First-principles data

- amorphous InGaZnO4 of low density (4.75 g/cm³), O atom (bonded to 2 In and 1 Ga; 3.37 Å from the defect) at an O vacancy with one H 3.0 Å away (charge -1; as H on metal; the missing O was bonded to 2 In and 1 Zn; the metals nearest to the vacant site are In at 1.4 Å, In at 2.4 Å, Zn at 2.6 Å, Ga at 3.1 Å and In at 3.7 Å): HSE06 on r²SCAN geometries (remark: such values missed their lab check; a learned potential made the glass; metals trap two of the electrons, and in HSE06 such forms are almost never as stable as charge +1) ¹⁷O quadrupolar coupling constant C_Q 5.30 MHz
- amorphous In-Ga-Zn oxide (In:Ga:Zn = 2:1:2), O atom (bonded to 4 In at 2.12 to 2.53 Å), defect-free, quenched sample 7: LAK on r²SCAN geometries (remark: such values missed their lab check; a learned potential made the glass) ¹⁷O quadrupolar coupling constant C_Q -3.48 MHz
- amorphous In-Ga mixed oxide with a molar In-to-Ga ratio of 2:1, O atom (bonded to 3 In and 1 Ga at 1.93 to 2.41 Å), quenched sample no. 4, free of defects: LAK on r²SCAN geometries (remark: such values missed their lab check; a learned potential made the glass) ¹⁷O quadrupolar coupling constant C_Q -2.49 MHz
- a-In–Ga–Zn–O with cation ratio In:Ga:Zn = 2:3:1, O atom (bonded to 1 In and 2 Ga; 2.10 Å from the defect) at interstitial H (charge +1; as a hydroxyl; nearest metals Zn at 2.3 Å, Ga at 2.6 Å, In at 2.6 Å, In at 2.7 Å and Ga at 2.9 Å): r2SCAN (remark: such values missed their lab check; a learned potential made the glass) ¹⁷O quadrupolar coupling constant C_Q 5.59 MHz, quadrupolar asymmetry parameter ηQ 0.40
- amorphous In-Ga oxide (In:Ga = 1:1), O atom (bonded to 2 In and 2 Ga; to 1 In and 2 Ga without the defect; 2.59 Å from the defect) at interstitial H (charge -1; as H on metal; nearest metals Ga at 1.6 Å, In at 2.0 Å, Ga at 2.7 Å, In at 2.7 Å and Ga at 3.3 Å): HSE06 on r²SCAN geometries (remark: such values missed their lab check; a learned potential made the glass; usually not the lowest form at this charge) ¹⁷O quadrupolar coupling constant C_Q -2.07 MHz
- amorphous In-Ga mixed oxide with a molar In-to-Ga ratio of 1:2, O atom (bonded to 1 In and 2 Ga; 3.05 Å from the defect) at an O vacancy holding one H (charge +1; as H on metal; the missing O was bonded to 3 Ga; nearest metals Ga at 1.9 Å, Ga at 1.9 Å, Ga at 2.6 Å, In at 3.2 Å and Ga at 3.3 Å): HSE06 on r²SCAN geometries (remark: such values missed their lab check; a learned potential made the glass) ¹⁷O quadrupolar coupling constant C_Q 6.34 MHz
- amorphous In-Ga-Zn oxide (In:Ga:Zn = 3:2:1), O atom (bonded to 2 In and 2 Zn; 3.96 Å from the defect) at interstitial H (charge -1; as a hydroxyl; nearest metals Ga at 2.4 Å, Ga at 2.5 Å, In at 2.6 Å, In at 2.9 Å and Ga at 3.3 Å): LAK on r²SCAN geometries (remark: such values missed their lab check; a learned potential made the glass; metals trap two of the electrons, and in HSE06 such forms are almost never as stable as charge +1; the sign means little, as η is near 1) ¹⁷O quadrupolar coupling constant C_Q 2.14 MHz
- amorphous Ga-Zn mixed oxide with a molar Ga-to-Zn ratio of 2:1, O atom (bonded to 3 Ga; 2.87 Å from the defect) at an O vacancy holding one H (charge +1; as H on metal; the missing O was bonded to 2 Ga and 2 Zn; nearest metals Zn at 1.9 Å, Ga at 1.9 Å, Zn at 2.4 Å, Ga at 2.4 Å and Zn at 3.4 Å): HSE06 on r²SCAN geometries (remark: such values missed their lab check; a learned potential made the glass) ¹⁷O quadrupolar coupling constant C_Q 6.14 MHz
- amorphous Ga-Zn mixed oxide with a molar Ga-to-Zn ratio of 5:1, O atom (bonded to 2 Ga; 1.55 Å from the defect) at interstitial H (charge -1; as a hydroxyl; nearest metals Ga at 2.4 Å, Ga at 2.5 Å, Ga at 2.6 Å, Ga at 2.6 Å and Ga at 2.9 Å): HSE06 on r²SCAN geometries (remark: such values missed their lab check; a learned potential made the glass; metals trap two of the electrons; includes a lasting rearrangement of the glass) ¹⁷O quadrupolar coupling constant C_Q -4.96 MHz
- amorphous Ga-Zn mixed oxide with a molar Ga-to-Zn ratio of 1:2, O atom (bonded to 2 Ga and 2 Zn; 3.15 Å from the defect) at an O vacancy (charge 0; the missing O was bonded to 2 Ga and 1 Zn; nearest metals Zn at 1.5 Å, Ga at 1.9 Å, Ga at 2.4 Å, Zn at 3.2 Å and Zn at 3.4 Å): r2SCAN (remark: such values missed their lab check; a learned potential made the glass) ¹⁷O quadrupolar coupling constant C_Q 2.29 MHz, quadrupolar asymmetry parameter ηQ 0.66
- amorphous In-Ga mixed oxide with a molar In-to-Ga ratio of 1:5, O atom (neighbours Ga at 1.87 Å (which has 5 O), Ga at 1.97 Å (4 O), In at 2.03 Å (6 O); 3.56 Å from the defect) at an O vacancy (charge 0; the missing O was bonded to 4 Ga; nearest metals Ga at 1.9 Å, Ga at 1.9 Å, Ga at 2.4 Å, Ga at 2.8 Å and Ga at 3.1 Å): LAK on r²SCAN geometries (remark: such values missed their lab check; a learned potential made the glass; includes a lasting rearrangement of the glass) ¹⁷O quadrupolar coupling constant C_Q 4.12 MHz, quadrupolar asymmetry parameter ηQ 0.51
- a-In–Ga–Zn–O with cation ratio In:Ga:Zn = 2:1:3, O atom (bonded to 2 In and 2 Zn; 3.02 Å from the defect) at interstitial H (charge +1; as a hydroxyl; nearest metals Zn at 2.4 Å, In at 2.5 Å, Zn at 2.7 Å, In at 2.7 Å and Ga at 3.0 Å): HSE06 on r²SCAN geometries (remark: such values missed their lab check; a learned potential made the glass; includes a lasting rearrangement of the glass) ¹⁷O quadrupolar coupling constant C_Q -3.24 MHz
- amorphous In-Zn mixed oxide with a molar In-to-Zn ratio of 1:2, O atom (of a hydroxyl; neighbours In at 2.22 Å (which has 6 O), In at 2.23 Å (6 O); H at 0.968 Å; 0.97 Å from the defect) at interstitial H (charge -1; as a hydroxyl; nearest metals In at 2.5 Å, In at 2.6 Å, In at 2.8 Å, In at 2.9 Å and In at 3.3 Å): HSE06 on r²SCAN geometries (remark: such values missed their lab check; a learned potential made the glass; metals trap two of the electrons, and in HSE06 such forms are almost never as stable as charge +1; includes a lasting rearrangement of the glass) ¹⁷O quadrupolar coupling constant C_Q -7.06 MHz, quadrupolar asymmetry parameter ηQ 0.24
- amorphous In-Zn mixed oxide with a molar In-to-Zn ratio of 1:5, O atom (bonded to 4 Zn at 1.93 to 2.07 Å), quenched sample no. 5, free of defects: LAK on r²SCAN geometries (remark: such values missed their lab check; a learned potential made the glass) ¹⁷O quadrupolar coupling constant C_Q 2.40 MHz
- a-In–Ga–Zn–O with cation ratio In:Ga:Zn = 1:3:6, O atom (bonded to 4 Zn; 3.98 Å from the defect) at an O vacancy holding one H (charge +1; as H on metal; the missing O was bonded to 1 Ga and 2 Zn; nearest metals Zn at 1.8 Å, Ga at 1.8 Å, Ga at 2.8 Å, Zn at 2.9 Å and Zn at 3.4 Å): r2SCAN (remark: such values missed their lab check; a learned potential made the glass) ¹⁷O quadrupolar coupling constant C_Q 2.83 MHz, quadrupolar asymmetry parameter ηQ 0.79
- amorphous Ga-Zn mixed oxide with a molar Ga-to-Zn ratio of 1:5, O atom (bonded to 4 Zn; to 5 Zn without the defect; 3.16 Å from the defect) at an O vacancy (charge +2; the missing O was bonded to 1 Ga and 2 Zn; nearest metals Ga at 2.4 Å, Zn at 2.7 Å, Zn at 2.7 Å, Zn at 2.7 Å and Zn at 2.8 Å): LAK on r²SCAN geometries (remark: such values missed their lab check; a learned potential made the glass) ¹⁷O quadrupolar coupling constant C_Q 4.24 MHz
- amorphous In-Zn mixed oxide with a molar In-to-Zn ratio of 2:1, O atom (bonded to 4 In at 2.11 to 2.24 Å) (the higher in coupling of 2 such), quenched sample no. 7, free of defects: r²SCAN with semicore states (remark: such values missed their lab check; a learned potential made the glass) ¹⁷O quadrupolar coupling constant C_Q 3.44 MHz
- amorphous In-Zn oxide (In:Zn = 5:1), O atom (bonded to 3 In at 2.07 to 2.14 Å), defect-free, quenched sample 5: r²SCAN with semicore states (remark: such values missed their lab check; a learned potential made the glass) ¹⁷O quadrupolar coupling constant C_Q 3.96 MHz
- a-In–Ga–Zn–O with cation ratio In:Ga:Zn = 5:1:3, O atom (bonded to 2 In and 1 Ga; 2.68 Å from the defect) at interstitial H (charge -1; as a hydroxyl; nearest metals Zn at 2.6 Å, In at 2.6 Å, Ga at 2.6 Å, Zn at 2.6 Å and Ga at 2.7 Å): HSE06 on r²SCAN geometries (remark: such values missed their lab check; a learned potential made the glass; it may ionize in a larger cell; metals trap two of the electrons, and in HSE06 such forms are almost never as stable as charge +1; includes a lasting rearrangement of the glass; the sign means little, as η is near 1) ¹⁷O quadrupolar coupling constant C_Q 5.28 MHz
- amorphous Ga2O3, O atom (bonded to 3 Ga at 1.86 to 1.92 Å) (the lower in coupling of 2 such), defect-free, quenched sample 6: LAK on r²SCAN geometries (remark: such values missed their lab check; a learned potential made the glass) ¹⁷O quadrupolar coupling constant C_Q 5.43 MHz
- a-In–Ga–Zn–O with cation ratio In:Ga:Zn = 1:4:1, O atom (bonded to 3 Ga; 2.80 Å from the defect) at an O vacancy holding one H (charge +1; as H on metal; the missing O was bonded to 3 Ga; nearest metals Ga at 1.8 Å, Ga at 2.0 Å, Ga at 2.5 Å, Ga at 3.4 Å and In at 3.6 Å): HSE06 on r²SCAN geometries (remark: such values missed their lab check; a learned potential made the glass) ¹⁷O quadrupolar coupling constant C_Q 5.39 MHz
- amorphous Ga-Zn mixed oxide with a molar Ga-to-Zn ratio of 1:1, O atom (bonded to 3 Ga at 1.86 to 1.94 Å), quenched sample no. 4, free of defects: r²SCAN with semicore states (remark: such values missed their lab check; a learned potential made the glass) ¹⁷O quadrupolar coupling constant C_Q 5.71 MHz
- a-In–Ga–Zn–O with cation ratio In:Ga:Zn = 1:2:1, O atom (bonded to 1 In, 1 Ga and 1 Zn; 3.44 Å from the defect) at an O vacancy (charge 0; the missing O was bonded to 1 In and 2 Zn; nearest metals Zn at 1.6 Å, In at 1.6 Å, Zn at 1.9 Å, Ga at 3.4 Å and Ga at 3.6 Å): r2SCAN (remark: such values missed their lab check; a learned potential made the glass; the sign means little, as η is near 1) ¹⁷O quadrupolar coupling constant C_Q 3.94 MHz, quadrupolar asymmetry parameter ηQ 0.95
- a-In–Ga–Zn–O with cation ratio In:Ga:Zn = 3:1:1, O atom (bonded to 4 In at 2.13 to 2.29 Å), quenched sample no. 6, free of defects: LAK on r²SCAN geometries (remark: such values missed their lab check; a learned potential made the glass) ¹⁷O quadrupolar coupling constant C_Q -3.08 MHz